Simulation summary

Q: What does PBEsol with a finer k-mesh on r2SCAN+rVV10 geometries give for a shorted capacitor of polar (Pca21) ZrO2 (001) between Cu(111) electrodes (8 cation planes thick, fcc Cu strained to fit the film, abrupt single-domain model, polarization counted from cubic fluorite) (remark: the same calculation in r2SCAN+rVV10 missed its lab check; includes any change in the interface's bonding)?
A: The change in electron Schottky barrier height on polarization reversal (P away from minus toward the electrode) is -0.67 eV.

Task: estimate the RPBE on r2SCAN+rVV10 geometries result for a shorted capacitor of polar (Pca21) ZrO2 (001) between B-ended TiB2(0001) electrodes (8 cation planes thick, AlB2-type TiB2 strained to fit the film, abrupt single-domain model, polarization counted from cubic fluorite) (remark: the same calculation in r2SCAN+rVV10 missed its lab check; includes any change in the interface's bonding).
Answer: change in electron Schottky barrier height on polarization reversal (P away from minus toward the electrode) -0.66 eV

Task: estimate the PBEsol on r2SCAN+rVV10 geometries result for the W/o-ZrO2/W stack in short circuit ((001)-oriented Pca2_1 film, (110)-oriented metal) (10 cation planes thick, bcc W strained to fit the film, abrupt single-domain model, polarization counted from cubic fluorite) (remark: the same calculation in r2SCAN+rVV10 missed its lab check; includes any change in the interface's bonding).
Answer: change in electron Schottky barrier height on polarization reversal (P away from minus toward the electrode) -0.27 eV

Q: What does LDA on r2SCAN+rVV10 geometries give for (0001)-oriented wurtzite Al0.67Sc0.33N between shorted (111)-oriented platinum electrodes (8 cation planes thick, ordered alloy with zigzag chains of the rarer cation, fcc Pt strained to fit the film, abrupt single-domain model, with Hf in place of all the outermost cations at its top interface, at the top electrode) (remark: the same calculation in r2SCAN+rVV10 missed its lab check; includes any change in the interface's bonding)?
A: The change in electron Schottky barrier height on polarization reversal (P away from minus toward the electrode) is 1.37 eV.

Task: estimate the PBEsol with a finer k-mesh on r2SCAN+rVV10 geometries result for the Ru/o-HfO2/Ru stack in short circuit ((111)-oriented Pca2_1 film, (0001)-oriented metal) (6 cation planes thick, hcp Ru strained to fit the film, abrupt single-domain model, polarization counted from cubic fluorite, with 1/2 O added for each outermost cation at its top interface, at the top electrode) (remark: the same calculation in r2SCAN+rVV10 missed its lab check; includes any change in the interface's bonding).
Answer: change in electron Schottky barrier height on polarization reversal (P away from minus toward the electrode) -0.11 eV

Q: What does TASK on r2SCAN+rVV10 geometries give for (001)-oriented polar orthorhombic ZrO2 (space group Pca2_1) between short-circuited nitrogen-terminated TiN(111) electrodes (8 cation planes thick, rock-salt TiN strained to fit the film, abrupt single-domain model, polarization counted from cubic fluorite) (remark: the same calculation in r2SCAN+rVV10 missed its lab check; an electrode reconstructed; includes any change in the interface's bonding)?
A: The change in electron Schottky barrier height on polarization reversal (P away from minus toward the electrode) is -1.69 eV.

Task: estimate the TASK on r2SCAN+rVV10 geometries result for a wurtzite-phase AlN (0001) layer between two grounded Ti-terminated TiN (111) contacts (8 cation planes thick, rock-salt TiN strained to fit the film, abrupt single-domain model, with 1 N added for each outermost cation at its top interface, at the top electrode) (remark: the same calculation in r2SCAN+rVV10 missed its lab check; an electrode reconstructed; includes any change in the interface's bonding).
Answer: change in electron Schottky barrier height on polarization reversal (P away from minus toward the electrode) 0.82 eV

Task: estimate the r2SCAN+rVV10 result for a wurtzite AlN(0001) capacitor with Ru(0001) electrodes under short-circuit boundary conditions (8 cation planes thick, hcp Ru strained to fit the film, abrupt single-domain model, with 1/3 N removed for each outermost cation at its top interface, at the bottom electrode) (remark: this method missed its lab check; includes any change in the interface's bonding).
Answer: change in electron Schottky barrier height on polarization reversal (P away from minus toward the electrode) -0.24 eV and λ_eff of the electrode/film interface -0.008 angstrom

Task: estimate the r2SCAN+rVV10 result for (001)-oriented polar orthorhombic Hf0.5Zr0.5O2 (space group Pca2_1) between short-circuited nitrogen-terminated HfN(111) electrodes (8 cation planes thick, ordered alloy, rock-salt HfN strained to fit the film, abrupt single-domain model, polarization counted from cubic fluorite) (remark: this method missed its lab check; the electrode is strained by up to 5.3%; an electrode reconstructed; sensitive to spin; includes any change in the interface's bonding).
Answer: change in electron Schottky barrier height on polarization reversal (P away from minus toward the electrode) 0.75 eV and λ_eff of the electrode/film interface 0.071 angstrom

Task: estimate the PBEsol with a finer k-mesh on r2SCAN+rVV10 geometries result for the Mo/o-Hf0.5Zr0.5O2/Mo stack in short circuit ((001)-oriented Pca2_1 film, (110)-oriented metal) (8 cation planes thick, ordered alloy, bcc Mo strained to fit the film, abrupt single-domain model, polarization counted from cubic fluorite, with 1/2 F added for each outermost cation at its top interface, at the top electrode) (remark: the same calculation in r2SCAN+rVV10 missed its lab check; includes any change in the interface's bonding).
Answer: change in electron Schottky barrier height on polarization reversal (P away from minus toward the electrode) -0.47 eV

Q: What does RPBE on r2SCAN+rVV10 geometries give for an MFM capacitor at 0 V (ferroelectric: Pca21 Hf0.5Zr0.5O2 (111), both electrodes: Pt (111)) (6 cation planes thick, ordered alloy, fcc Pt strained to fit the film, abrupt single-domain model, polarization counted from cubic fluorite, with Si in place of all the outermost cations at its top interface, at the bottom electrode) (remark: the same calculation in r2SCAN+rVV10 missed its lab check; an electrode reconstructed; rough, as the potential in the film isn't linear; includes any change in the interface's bonding)?
A: The change in electron Schottky barrier height on polarization reversal (P away from minus toward the electrode) is -0.23 eV.

Q: What does PBEsol on r2SCAN+rVV10 geometries give for the Mo/o-ZrO2/Mo stack in short circuit ((001)-oriented Pca2_1 film, (110)-oriented metal) (8 cation planes thick, bcc Mo strained to fit the film, abrupt single-domain model, polarization counted from cubic fluorite, with 1/2 H added for each outermost cation at its top interface, at the top electrode) (remark: the same calculation in r2SCAN+rVV10 missed its lab check; includes any change in the interface's bonding)?
A: The change in electron Schottky barrier height on polarization reversal (P away from minus toward the electrode) is 0.21 eV.

Task: estimate the PBEsol on r2SCAN+rVV10 geometries result for (001)-oriented polar orthorhombic HfO2 (space group Pca2_1) between short-circuited niobium-terminated NbN(111) electrodes (8 cation planes thick, rock-salt NbN strained to fit the film, abrupt single-domain model, polarization counted from cubic fluorite) (remark: the same calculation in r2SCAN+rVV10 missed its lab check; includes any change in the interface's bonding).
Answer: change in electron Schottky barrier height on polarization reversal (P away from minus toward the electrode) -0.81 eV

Q: What does r2SCAN+rVV10 give for a shorted capacitor of polar (Pca21) Hf0.5Zr0.5O2 (001) on Ti-ended TiN(111) and under Ta(110) (8 cation planes thick, ordered alloy, rock-salt TiN and bcc Ta strained to fit the film, abrupt single-domain model, polarization counted from cubic fluorite, at the bottom electrode) (remark: this method missed its lab check; includes any change in the interface's bonding)?
A: The change in electron Schottky barrier height on polarization reversal (P away from minus toward the electrode) is 0.60 eV and the λ_eff of the electrode/film interface is 0.049 angstrom.

Task: estimate the PBEsol with a finer k-mesh on r2SCAN+rVV10 geometries result for a shorted capacitor of polar (Pca21) HfO2 (001) between Cr(110) electrodes (8 cation planes thick, bcc Cr strained to fit the film, abrupt single-domain model, polarization counted from cubic fluorite) (remark: the same calculation in r2SCAN+rVV10 missed its lab check; the electrode is strained by up to 5.4%; sensitive to spin; includes any change in the interface's bonding).
Answer: change in electron Schottky barrier height on polarization reversal (P away from minus toward the electrode) -0.16 eV